cubic LuRh2 (110) grown on hexagonal TaB2 (10-11) by r²SCAN+rVV10 → interface separation energy 3.69 J/m2, shortest interatomic distance across the interface 2.07 Å, contact potential difference -0.155 eV
LiMg2Ga (Fm-3m) by DFT-r2SCAN → work of adhesion W_ad on Mg(0001) (r2SCAN) 1.08 J/m2, interfacial energy with Mg(0001) (r2SCAN) 0.21 J/m2, ratio of work of adhesion to work of cohesion for the interface with Mg(0001) (DFT-r2SCAN) 0.886
Pd/CdSe (0001) by r²SCAN with HSE06 band edges (remark: this method failed a lab check: a barrier's change between two contacts on one III–V crystal; this method failed a lab check: a barrier's change between two nitrides or other such compounds on Si or Ge) → n-SBH 0.0821 eV, p-SBH 1.33 eV; vs lab value: Pd on CdSe: Schottky barrier for electrons 0.42 eV (n-type)
MoTe2/SnSe2 vdW heterojunction by HSE06 with r²SCAN's spin-orbit shift (remark: unreliable, as it has next to no gap) → computed E_g(SnSe2) 1.45 eV, computed E_g(MoTe2) 1.37 eV
Be3Zn/a-HfO2 by DFT-r2SCAN (remark: a learned potential made the glass) → separated-electrode WF 4.09 eV, unrelaxed interfacial separation energy per unit area 3.02 J/m2
P63/mmc Ti2GaC(0001) on F-43m BN(100), fit 2 by r²SCAN+rVV10 → shortest interatomic distance across the interface 1.94 Å, interfacial dipole -2.03 eV
rhombohedral LiNbO3 (11-20) grown on orthorhombic CaCl2 (100) by r²SCAN+rVV10 → interface separation energy 0.948 J/m2, shortest interatomic distance across the interface 2.27 Å, interfacial dipole -1.66 eV
Ge–Ge0.90625Sn0.09375 heterointerface (substrate: Si0.3125Ge0.6875(001)) by HSE06 + SOC → barrier height for electrons going from Ge to Ge0.90625Sn0.09375 -0.0791 eV, barrier height for holes going from Ge to Ge0.90625Sn0.09375 -0.201 eV, computed E_g(Ge) 0.699 eV, computed E_g(Ge0.90625Sn0.09375) 0.419 eV
bcc W (110) grown on hexagonal NbSe2 (0001) by r²SCAN+rVV10 → interface separation energy 2.10 J/m2, shortest interatomic distance across the interface 2.55 Å, contact potential difference -0.793 eV
cubic RhSi (111) grown on rhombohedral MoS2 (0001) by r²SCAN+rVV10 → shortest interatomic distance across the interface 2.40 Å, interfacial dipole 0.0338 eV
cubic CdTe (110) grown on tetragonal CuGaS2 (110) by r²SCAN+rVV10 → interface separation energy 0.280 J/m2, shortest interatomic distance across the interface 2.60 Å, interfacial dipole -0.395 eV
Al0.1875Ga0.8125Sb–Al0.0625Ga0.9375Sb heterointerface (substrate: GaSb(001)) by HSE06 + SOC → barrier height for electrons going from Al0.1875Ga0.8125Sb to Al0.0625Ga0.9375Sb -0.109 eV, barrier height for holes going from Al0.1875Ga0.8125Sb to Al0.0625Ga0.9375Sb -0.0514 eV, computed E_g(Al0.1875Ga0.8125Sb) 0.800 eV, computed E_g(Al0.0625Ga0.9375Sb) 0.640 eV
hexagonal Tc (0001) grown on orthorhombic K2PtS2 (011) by r²SCAN+rVV10 → shortest interatomic distance across the interface 2.38 Å, interfacial dipole 3.05 eV
ZrSe3/HgI2 vdW heterojunction by r²SCAN+rVV10 with HSE06 band edges → barrier height for electrons going from HgI2 to ZrSe3 -0.666 eV
Cr (100)/monolayer MoTe2 by r²SCAN+rVV10 (remark: the sheet didn't stay whole) → unrelaxed separation energy per unit area 1.90 J/m2, equilibrium interlayer distance d_eq 2.36 Å, WF of the contact 4.14 eV, ΔE_vac on adding the sheet 0.156 eV
orthorhombic Sb2Se3 (100)/sulvanite-type Cu3VSe4 (110) stack by r²SCAN+rVV10 with HSE06 band edges → barrier height for holes going from Sb2Se3 to Cu3VSe4 -0.754 eV, barrier height for electrons going from Cu3VSe4 to Sb2Se3 -1.11 eV
amorphous B0.8Sr0.2O1.4 on 4H-SiC by dielectric-dependent PBE0 (remark: a learned potential made the glass) → computed band-gap energy of the gate insulator 8.38 eV
cubic YMg (100)/orthorhombic Y3GaO6 (110) Schottky contact by r²SCAN+rVV10 with HSE06 band edges (remark: this method failed a lab check: a barrier's change between two metals on one substrate) → n-SBH 1.20 eV, p-SBH 4.24 eV
GaAs–AlAs heterointerface (substrate: AlAs(001)) by HSE06 + SOC → barrier height for electrons going from GaAs to AlAs 0.118 eV, barrier height for holes going from GaAs to AlAs 0.603 eV, computed E_g(GaAs) 1.27 eV, computed E_g(AlAs) 1.99 eV; vs lab value: the interface of GaAs with AlAs: conduction band offset 0.29 eV (AlAs's edge is the higher, 300 K), valence band offset 0.44 eV (GaAs's edge is the higher, 300 K)
PtGa2/InP (110) by DFT-r2SCAN → interfacial energy 0.733 J/m2
tetragonal TmOI (001) grown on monoclinic TaON (111) by r²SCAN+rVV10 → interface separation energy 0.308 J/m2, shortest interatomic distance across the interface 3.24 Å, interfacial dipole -0.442 eV
rhombohedral Ni3S2 (10-11) grown on anti-bixbyite Mg3P2 (110), coincidence cell 2 by r²SCAN+rVV10 → shortest interatomic distance across the interface 2.19 Å, interfacial dipole 0.594 eV
β′-NbRu (101) grown on orthorhombic GeSe (100) by r²SCAN+rVV10 (remark: this method failed a lab check: work of separation) → interface separation energy 2.22 J/m2
β-Ga2O3–β-Al1.5In0.5O3 heterointerface (substrate: β-Ga2O3(010)) by a dielectric-dependent hybrid + SOC (remark: this method failed a lab check: barrier for holes) → barrier height for holes going from β-Ga2O3 to β-Al1.5In0.5O3 0.225 eV